First-principles data

At the DFT (PBEsol) level, S at the Si position (S_Si) in fluorite-type CoSi2 in No. 225 (remark: not checked against measurements) shows a relaxation volume of -0.1 Å³, a slope of the formation energy with tensile biaxial strain in the (001) plane of 1 meV/% and a slope of the formation energy with tensile strain under uniaxial stress along [100] of 0 meV/%. At the r²SCAN+rVV10 level, a surface Ir atom (bonded to H and 9 Ir, and to Si of the adsorbate; 1.1 Å below the adsorbate-free surface's top heavy atom; one of 4 alike) beside reacted Si2H6 (split into HOSi (with O from the slab, on Ir), 4 × H (on Ir) and SiH (on Ir and O)) on Ir(111), with a quarter layer of O in fcc hollows (2×2) (coverage 0.98 per nm²) (remark: other products may be lower) shows a bond length Ir-H of 1.59 Å, a shortest bond length Ir-Ir of 2.70 Å, a longest bond length Ir-Ir of 2.84 Å and a bond length Ir-Si (to the adsorbate) of 2.36 Å. At the HSE06 on r²SCAN geometries level, a Zn atom (bonded to 4 O; to 5 O without the defect; 3.74 Å from the defect) at an O vacancy holding one H (charge +1; as H on metal; the missing O was bonded to 3 Ga; nearest metals Ga at 1.8 Å, Ga at 2.3 Å, Ga at 2.8 Å, Ga at 3.0 Å and Ga at 3.1 Å) in amorphous InGaZnO_x (In/Ga/Zn molar ratio 1/4/1) (remark: such values missed their lab check; a learned potential made the glass) shows a quadrupole coupling C_Q of ⁶⁷Zn of -8.3 MHz. At the HISS level, a Si vacancy near the interface of SiO2 on Si(001) under 1.5% biaxial tension (Si side of interface 1, 7.6 Å in, site bound to 4 Si) (remark: one site in one model; the same calculation in HSE06 missed its lab check) shows a transition level above valence band of Si (+1/0) of 0.38 eV and a transition level above valence band of Si (0/-1) of 0.72 eV. According to DFT (r2SCAN), a Ga atom (neighbours O at 1.83, 1.84 and 1.88 Å; nearest metal In at 3.14 Å; 1.79 Å from the defect) with the most spin in its sphere at an O vacancy (charge +1; the missing O was bonded to 2 In and 1 Ga; nearest metals Ga at 1.8 Å, In at 2.1 Å, In at 2.7 Å, In at 2.9 Å and In at 3.7 Å) in amorphous In-Ga-O with In:Ga = 3:1 (remark: not checked against measurements; a learned potential made the glass; this method's Ga and In couplings were 30 to 70% too small in two measured radicals; the isotropic part lacks core polarization; this form is never the stable one in HSE06) has an isotropic ⁶⁹Ga hyperfine coupling of 1781 MHz, a principal ⁶⁹Ga hyperfine value (smallest in size) of 1713 MHz, a principal ⁶⁹Ga hyperfine value (middle in size) of 1715 MHz and a principal ⁶⁹Ga hyperfine value (largest in size) of 1915 MHz. At the r²SCAN+rVV10 level, HfO2:Ca (Pca2₁, 3.12% cation-site substitution, 1.56% of O sites vacant for charge balance) (zero external stress, random alloy modelled by one Hf31CaO63 SQS) shows a mean Bader charge of Ca of 1.58 e, a mean Bader charge of Hf of 2.73 e and a mean Bader charge of O of -1.37 e. At the DFT (r2SCAN) level, Ir at the Ti position (Ir_Ti) in C54 TiSi2 in No. 70 (remark: not checked against measurements) shows a relaxation volume of -4.9 Å³, a slope of the formation energy with tensile biaxial strain in the (001) plane of 73 meV/% and a slope of the formation energy with tensile strain under uniaxial stress along [100] of 53 meV/%. At the LDA on r²SCAN+rVV10 geometries level, an M-phase (P21/c) HfO2 (-111) film with 5 layers of metal ions and vacuum on both sides (1×2 in-plane supercell, unpassivated) (remark: not checked against measurements) shows a surface energy (mean of both faces) of 1.40 J/m2, an energy relative to the bulk monoclinic (P21/c) phase of 379.5 meV per cation and a magnitude of the difference between its faces' vacuum levels of 0.00 eV.